## Na2Ba3Sc2O5Se2 (I4/mmm)
r²SCAN results
net magnetic moment μ: 0.0 μB per atom

## Co<sub>2</sub>AlSi<sub>2</sub> (P-3m1, No. 164)
r²SCAN results
net magnetic moment μ: 0.0 μB per atom

## KAg<sub>2</sub>Si<sub>2</sub> (I4/mmm, No. 139)
PBE results
net magnetic moment μ: 0.0 μB per atom

## La<sub>3</sub>Cu<sub>4</sub>Sn<sub>4</sub> (Immm, No. 71)
r²SCAN results
net magnetic moment μ: 0.0 μB per atom

## GeNbS (P4/nmm, No. 129)
r2SCAN+rVV10 results
net magnetic moment μ: 0.0 μB per atom

## YCuPb (F-43m, No. 216)
r²SCAN results
net magnetic moment μ: 0.0 μB per atom

## lead palladium oxide (Imma, No. 74)
r2SCAN+rVV10 results
net magnetic moment μ: 0.0 μB per atom

## MgBe<sub>2</sub>N<sub>2</sub> (R-3m, No. 166)
HSE06+D3 results
net magnetic moment μ: 0.0 μB per atom

## BaAu (Cmcm)
PBE results
net magnetic moment μ: 0.0 μB per atom

## ErCo₄B₄ (P4₂/nmc)
r²SCAN results
remark: 4f moments left out; the magnetic order is undecided
net magnetic moment μ: 0.0 μB per atom

## lead metasilicate (Pnma, No. 62)
r²SCAN results
net magnetic moment μ: 0.0 μB per atom

## LiTmS<sub>2</sub> (R-3m, No. 166)
r²SCAN results
remark: 4f moments left out
net magnetic moment μ: 0.0 μB per atom

## PrThAl<sub>4</sub> (P6/mmm, No. 191)
r²SCAN results
remark: 4f moments left out
net magnetic moment μ: 0.0 μB per atom

## Ac<sub>2</sub>O<sub>2</sub>(SO<sub>4</sub>) (C2/c, No. 15)
r²SCAN results
net magnetic moment μ: 0.0 μB per atom

## ZrTeSe (P3m1, No. 156)
optB86b-vdW results
net magnetic moment μ: 0.0 μB per atom

## ErAu<sub>2</sub> (I4/mmm, No. 139)
r²SCAN results
remark: 4f moments left out
net magnetic moment μ: 0.0 μB per atom

## LaThN2 (R-3m)
PBE results
net magnetic moment μ: 0.0 μB per atom

## BaNbAsO<sub>5</sub> (Pnma, No. 62)
r²SCAN results
net magnetic moment μ: 0.0 μB per atom

## SiS2 (Pmna)
r²SCAN results
net magnetic moment μ: 0.0 μB per atom

## BeCN2 (Pmc21)
r2SCAN+rVV10 results
net magnetic moment μ: 0.0 μB per atom

## LiVO<sub>3</sub>·H<sub>2</sub>O (P2<sub>1</sub>, No. 4)
r²SCAN results
net magnetic moment μ: 0.0 μB per atom

## Li<sub>2</sub>PtAl (F-43m, No. 216)
PBE results
net magnetic moment μ: 0.0 μB per atom

## Cs<sub>2</sub>NaCaF<sub>5</sub> (Pmmm, No. 47)
r²SCAN results
net magnetic moment μ: 0.0 μB per atom

## ilmenite-type zinc metatitanate (R-3, No. 148)
r2SCAN+rVV10 results
net magnetic moment μ: 0.0 μB per atom